{"formula": "rhombohedral Au1 Mg2 N1", "sg": "#166", "xc": "HSE06 hybrid DFT", "calculated E_g [eV]": 0.00}
{"formula": "monoclinic Al4 O8 Ti1", "sg": "#12", "xc": "r2SCAN meta-GGA", "calculated E_g [eV]": 2.91}
{"formula": "rhombohedral Al5 As3 N2", "sg": "#160", "xc": "HSEsol", "calculated E_g [eV]": 0.00}
{"formula": "tetragonal tungstia", "sg": "#113", "xc": "r2SCAN meta-GGA", "calculated E_g [eV]": 1.64, "experiment": "WO3 (P21/c): band gap 2.7 eV (n-type)"}
{"formula": "orthorhombic Pd1 Rb2 S2", "sg": "#71", "xc": "CAM-B3LYP", "calculated E_g [eV]": 5.07}
{"formula": "monoclinic Au1 La1 Se2", "sg": "#12", "case": "biaxially strained by -1% in the (001) plane", "xc": "M05-2X", "calculated E_g [eV]": 4.25}
{"formula": "tetragonal Al2 As2 In1 P1", "sg": "#119", "case": "under an applied pressure of 3 GPa", "xc": "DSH", "calculated E_g [eV]": 2.07}
{"formula": "monoclinic ordered ZrTa₀.₅Nb₀.₅O₄F", "sg": "#3", "case": "biaxially strained by +0.75% in the (001) plane", "xc": "HSE06 hybrid DFT", "calculated E_g [eV]": 4.87}
{"formula": "rhombohedral In1 O3 Sb1", "sg": "#160", "case": "under an applied pressure of 1.5 GPa", "xc": "r²SCAN0", "calculated E_g [eV]": 5.60}
{"formula": "K4GaBr5", "sg": "I4", "case": "+3% biaxial strain in the (001) plane", "xc": "MN12-SX", "calculated E_g [eV]": 4.21}
{"formula": "orthorhombic Ag1 Al1 Cu1", "sg": "#69", "xc": "DFT-LDA", "calculated E_g [eV]": 0.00}
{"formula": "tetragonal Nb1 Ni1 Si1", "sg": "#129", "xc": "HISS+SOC", "calculated E_g [eV]": 0.00}